DFT results

r²SCAN+rVV10, from the Fermi surface gives KBa$_{3}$Hg$_{2}$Sb$_{2}$O$_{12}$ (space group Pn$\bar{3}$m) a mean plasma frequency of 2.68 eV. r²SCAN+rVV10 gives CuPdBrCl$_{3}$ (space group Pbam) a magnetic moment of 0.00 μB/atom. G0W0 with spin-orbit coupling gives molybdenite (MoS$_{2}$) (space group P6$_{3}$/mmc) a theoretical band gap of 1.40 eV. r²SCAN predicts that the (01$\bar{1}$2) surface of BePtO$_{3}$ (space group R$\bar{3}$c) has a surface energy of 1.82 J/m2. r²SCAN gives ZnAlAsS (space group R3m) a formation energy of -0.80 eV/atom. HSE predicts that Pb3Sb4O9 (space group R3m) has a magnetic moment of 0.00 μB/atom. r²SCAN+U, harmonic predicts that Li5CuO3 (space group Imm2) has a lowest optical phonon at Γ (negative if imaginary) by r2SCAN+U of 99 cm⁻¹, a highest phonon at Γ without the LO shift by r2SCAN+U of 632 cm⁻¹, a lowest phonon among the waves that double the cell (negative if imaginary) by r2SCAN+U of 57 cm⁻¹, a most imaginary phonon (negative, or 0 if there is none) by r2SCAN+U of 0 cm⁻¹, a top of the phonon spectrum by r2SCAN+U of 695 cm⁻¹ and a mean phonon frequency by r2SCAN+U of 382 cm⁻¹. r²SCAN+U predicts that MgVO$_{3}$ (space group Cmcm) has a density of 2.95 g/cm³ and an energy above competing phases of -1 meV/atom. r²SCAN+rVV10 predicts that monoclinic InPSe2S2 (space group C2, no. 5) has a volume of 25.9 Å³/atom. r²SCAN gives the (113) surface of HfZrRh$_{2}$Sb$_{2}$ (space group P$\bar{4}$m2) a surface energy of 1.82 J/m2. G0W0 from r²SCAN, before the exciton gives cubic Lu$_{2}$O$_{3}$ a theoretical band gap by G0W0, before the exciton of 5.89 eV. HSE06+D3 predicts that GaTeBr (space group Pnnm) has a theoretical band gap of 2.91 eV. r²SCAN gives Pb$_{4}$Cu$_{2}$Se$_{4}$S (space group Cm) (no spin) a density of 7.63 g/cm³ and a cohesive energy of 3.42 eV/atom. r²SCAN gives gamma-ZrNiH$_{3}$ a volume of 7.9 Å³/atom. r²SCAN+rVV10 predicts that CaCdSi$_{2}$As$_{4}$ (space group I$\bar{4}$) has a volume of 24.1 Å³/atom. TASK predicts that HgZnSiSe$_{4}$ (space group I$\bar{4}$) has a theoretical excess of the least direct gap over the band gap in TASK of 0.06 eV. r²SCAN predicts that the (101) surface of Ta$_{3}$Ru (space group P4/mmm) has a surface energy of 3.05 J/m2. r²SCAN gives Li$_{2}$Ba$_{2}$GeSbS$_{2}$ (space group P$\bar{4}$m2) a ratio of the second-greatest to the greatest of the three principal plasma energies of 1, a share of sunlight that a flat surface absorbs of 51 %, a transmittance of daylight through a film 10 nm thick of 71 %, a plasmonic quality −ε1/ε2 at 633 nm of 0.00, a reflectance at 633 nm of 44 % and a contrast of the reflectance between polarisations at 633 nm of 29 points. perturbation theory (r²SCAN) predicts that TlInSe2 (space group R-3m) (temperature: 600, bands: hse06, carriers: electrons, doping: 19) has an electronic permittivity, as AMSET was given it of 11.0. an optimally tuned hybrid (PBE-based, with a spin-orbit correction) gives CdIn$_{3}$AsSe$_{4}$ (space group P1) a theoretical excess of the least direct gap over the band gap, by the optimally tuned hybrid of 0.00 eV. r²SCAN+DMFT at 600 K with no U on the anions gives Ni$_{4}$SiO$_{7}$ (space group P6$_{3}$) (double counting: following, bands: r2scan, kelvin: 600, wavelength: 633) a gap of the paramagnet in DMFT's optics of 1.3 eV, a reflectance at 633 nm by DMFT of 25 %, an absorption coefficient at 633 nm by DMFT of 16.9 per μm, a photon energy at which an insulator's absorption reaches 5 per μm by DMFT of 1.3 eV and a solar absorptance of a 200 nm film by DMFT of 68 %. HSE06+D3 predicts that AsTeBr (space group R3m) (remark: without LO-TO splitting) has a highest zone-center phonon of 251 cm-1. r²SCAN predicts that Tl2Si2O5 (space group Fm-3m) has a shear modulus of 12 GPa and a Young's modulus of 31 GPa. r²SCAN predicts that ZrAlAs (space group P4/nmm) has a shear modulus of 45 GPa and a Young's modulus of 115 GPa. GGA-PBEsol gives Li$_{2}$Ti$_{5}$N$_{6}$ (space group R$\bar{3}$m) a formation energy of -1.62 eV/atom. r²SCAN predicts that BaZn2P2 (space group P-3m1) has an energy above competing phases of 43 meV/atom. r²SCAN, static, by perturbation theory predicts that NaInGeSe$_{4}$ (space group I$\bar{4}$) has a largest static d for like polarisations of 36.65 pm/V and a powder-averaged static d of 26.83 pm/V. r²SCAN predicts that the (10$\bar{1}$0) surface of Zr$_{6}$Ti$_{2}$Re (space group R$\bar{3}$) has a surface energy of 1.80 J/m2. r²SCAN+rVV10 gives In$_{2}$C$_{3}$Te$_{3}$ (space group P3m1) (temperature: 300) (remark: without scattering by electrons) a lattice thermal conductivity in its best direction at 300 K by the Boltzmann equation in r2SCAN of 99.39 W/(m K), a mean lattice thermal conductivity with one isotope of each element at 300 K by the Boltzmann equation in r2SCAN of 72.68 W/(m K), a lattice thermal conductivity along a at 300 K by the Boltzmann equation in r2SCAN of 99.39 W/(m K), a lattice thermal conductivity along b at 300 K by the Boltzmann equation in r2SCAN of 99.39 W/(m K) and a lattice thermal conductivity along c at 300 K by the Boltzmann equation in r2SCAN of 0.60 W/(m K). r²SCAN gives monoclinic K2Ag2US4 (space group C2/m, no. 12) (remark: the magnetic order is undecided) a largest atomic moment of 1.96 μB and a magnetisation of 0.11 T. r²SCAN gives ZnPd$_{3}$O$_{7}$ (space group R$\bar{3}$) a volume of 11.7 Å³/atom. r²SCAN predicts that the (10$\bar{1}$4) surface of ζ-Ti$_{4}$N$_{3}$ has a surface energy of 2.20 J/m2.